Computed values

Calculations on a substitutional copper impurity at the mercury site (Cu$_\text{Hg}$) in HgCdS$_2$ (Pna2$_1$) (1/8 substitution) with r2SCAN meta-GGA yield a computed widest band gap in the vicinity of the Fermi level of 0.650 eV and a computed energy gap between occupied and unoccupied states of 0.000 eV.
Calculations on S substituting for O (site 3 of 4) in LiYW2O8 (P2/c) (6.25% S) with DD-r2SCANH yield a computed widest band gap in the vicinity of the Fermi level of 4.378 eV and a computed energy gap between occupied and unoccupied states of 4.378 eV.
With r2SCAN meta-GGA, we obtain for a neutral lithium interstitial (Li$_\text{i}$) in GaBP$_2$ (Pm) (24-atom host supercell) a computed widest band gap in the vicinity of the Fermi level of 0.798 eV and a computed energy gap between occupied and unoccupied states of 0.000 eV.
With HSE06 hybrid DFT, we obtain for B20 CoSi (P213) a computed widest band gap in the vicinity of the Fermi level of 0.211 eV and a computed energy gap between occupied and unoccupied states of 0.000 eV.
With HSE06+D3(BJ), we obtain for Sn2PtS3Se3 (P3m1) a computed widest band gap in the vicinity of the Fermi level of 0.765 eV and a computed energy gap between occupied and unoccupied states of 0.765 eV.
With B3PW91, we obtain for PdFeCl4 (I-4) (remark: doubtful) a computed widest band gap in the vicinity of the Fermi level of 1.553 eV and a computed energy gap between occupied and unoccupied states of 1.553 eV.
Calculations on Cl substituting for O (site 1 of 4) in CoP2O7 (C2) (1 in 21) with HSE06 hybrid DFT (remark: doubtful) yield a computed widest band gap in the vicinity of the Fermi level of 1.206 eV.
Calculations on a substitutional arsenic impurity at the antimony site (As$_\text{Sb}$) (next to 4 Ga) in AlGa$_3$Sb$_4$ (Amm2) (1/16 substitution) with r2SCAN meta-GGA yield a computed widest band gap in the vicinity of the Fermi level of 0.378 eV and a computed energy gap between occupied and unoccupied states of 0.378 eV.
Calculations on RhTe6Br3 (R-3c) with TASK yield a computed widest band gap in the vicinity of the Fermi level of 1.693 eV and a computed energy gap between occupied and unoccupied states of 1.693 eV.
Calculations on P substituting for C in KC (I41/acd) (1 in 16) with WC yield a computed widest band gap in the vicinity of the Fermi level of 2.130 eV and a computed energy gap between occupied and unoccupied states of 0.291 eV.
Calculations on a neutral oxygen interstitial (O$_\text{i}$) in InSbCl$_6$ (P312) (24-atom host supercell) with RS-DDH yield a computed widest band gap in the vicinity of the Fermi level of 4.579 eV and a computed energy gap between occupied and unoccupied states of 4.579 eV.
Calculations on neutral antisite Fe on the Bi sublattice (FeBi) in Bi₂FeAlO₆ (R3̄) (40-atom cell) with PBE0 (remark: not the ground state) yield a computed widest band gap in the vicinity of the Fermi level of 3.355 eV, a computed energy gap between occupied and unoccupied states of 3.355 eV, a M$_{tot}$ per cell of 25 Bohr magnetons and a largest on-site spin moment of 4.178 Bohr magnetons.
Calculations on BaAgInP2 (C2/m) with HSE12s yield a computed widest band gap in the vicinity of the Fermi level of 0.682 eV and a computed energy gap between occupied and unoccupied states of 0.682 eV.
With B3LYP, we obtain for neutral indium on the antimony site (In$_\text{Sb}$) (site 3 of 5) in InSb$_5$Te$_9$ (P3m1) (45-atom host supercell) a computed widest band gap in the vicinity of the Fermi level of 0.780 eV and a computed energy gap between occupied and unoccupied states of 0.780 eV.
Calculations on a substitutional chromium impurity at the aluminum site (Cr$_\text{Al}$) in double perovskite TaAlSr$_2$O$_6$ (Fm$\bar{3}$m) (1/4 substitution) with GGA-PBEsol yield a computed widest band gap in the vicinity of the Fermi level of 1.496 eV and a computed energy gap between occupied and unoccupied states of 1.496 eV.
Calculations on a neutral missing nitrogen atom (V$_\text{N}$) (site 4 of 7) in AlIn$_2$Sc$_4$N$_7$ (Imm2) (28-atom host supercell) with HSE06 hybrid DFT yield a computed widest band gap in the vicinity of the Fermi level of 1.759 eV and a computed energy gap between occupied and unoccupied states of 0.000 eV.